| formula | space group | case | method | remark | substitutional energy [eV] |
|---|---|---|---|---|---|
| ilmenite-type ZnSnO3 | - | gallium-for-zinc substitution (Ga(Zn)), 1/8 substitution | PBEsol+D3 | doubtful: it includes the strain energy of another functional's geometry | -0.14 |
| L12 Pt3Pb | Pm-3m | antimony-for-lead substitution (Sb(Pb)), 1/8 substitution | PET-OMAD-S (machine-learned potential) | - | -0.34 |
| rhombohedral GaAlSb2 | R3m | zinc-for-aluminum substitution (Zn(Al)), 1/7 substitution | LDA | doubtful: it includes the strain energy of another functional's geometry | 0.82 |
| Au4Al | R-3m | Ge substituting for Al, 1 in 7 | PBEsol | - | 0.98 |
| 2H-TaS2 | - | selenium-for-sulfur substitution (Se(S)), 1/16 substitution | SevenNet-0 (machine-learned potential) | doubtful: it includes the strain energy of another functional's geometry | 0.34 |
| WTaTe4 | P-6m2 | Fe substituting for Ta, 1 in 4 | MACE-MPA-0 (machine-learned potential) | doubtful: it includes the strain energy of another functional's geometry | 1.37 |
| rhombohedral MnSe | R-3m | chlorine-for-selenium substitution (Cl(Se)), 1/14 substitution | PBEsol | - | 0.15 |
| trigonal GeSi7 | P3m1 | antimony-for-germanium substitution (Sb(Ge)), 1/4 substitution | SevenNet-0 (machine-learned potential) | - | 0.49 |
| trigonal GaVC2 | P3m1 | mercury-for-gallium substitution (Hg(Ga)) (4-fold site), 1/8 substitution | PBEsol | doubtful | 1.70 |
| monoclinic ZrHf3O8 | P2/m | fluorine-for-oxygen substitution (F(O)) (site 3 of 4), 1/16 substitution | PBE | - | 1.16 |
| hexagonal InAlO3 | P63/mmc | fluorine-for-oxygen substitution (F(O)) (4-fold site), 1/18 substitution | SevenNet-l3i5 (machine-learned potential) | - | 0.26 |
| Sn2Si3Ge5 | Cm | Ga substituting for Si (site 2 of 3), 1 in 9 | MACE-MPA-0 (machine-learned potential) | - | -0.14 |